Calculated properties

At the r²SCAN level, Cu3Sb (space group I4/mmm) shows a density of 8.964 g/cm³, a mean distance to the nearest neighbour of 2.731 Å, a lattice constant a of 3.863 Å, a lattice constant c of 7.757 Å and a mean distance from the Cu site to its 12 nearest neighbours of 2.735 Å. At the r²SCAN level, NbTa₃Hf₂C₆ (space group #164) shows a volume of 12 Å³/atom. According to HSE, TiPtCu2 (space group P4/mmm) (on the lattice of HfPtCu2) (remark: without LO-TO splitting) has a highest zone-center phonon of 224 cm-1. According to SevenNet-l3i5 (machine-learned potential), RhYLi₂O₄ (space group #10) has a volume of 11 Å³/atom. According to PET-MAD-S 1.6 (machine-learned potential), AlInLi₂Se₄ (space group #121) has a shear modulus (Hill average) of 17.87 GPa, a Young's modulus (Hill average) of 46.32 GPa, an elastic constant C11 of 57.58 GPa, an elastic constant C12 of 38.06 GPa, an elastic constant C13 of 27.43 GPa and an elastic constant C33 of 45.95 GPa. At the HSE06+D3(BJ) level, 2H-tin disulfide (uniaxially strained by +2.4% along [112̄0], zero transverse strain) shows a calculated smallest direct gap of 2.712 eV, an energy relative to the unstrained cell of 5.275 meV/atom and a uniaxial stress, positive in tension of 3.220 GPa. Experiment gives unstrained SnS2 (CdI2 type, P-3m1) a smallest direct gap of 2.88 eV (single crystal, forbidden direct transitions, optical absorption). At the r²SCAN level, Nb6C3N2 (space group C2/m) shows an electron-phonon coupling constant λ of 0.727 and an electrons' mean free path at 300 K of 3.561 nm. At the PET-OMat-S (machine-learned potential) level, Ga₃La₄Si₅ (space group #8) (remark: without LO-TO splitting) shows a highest zone-center phonon of 379 cm-1.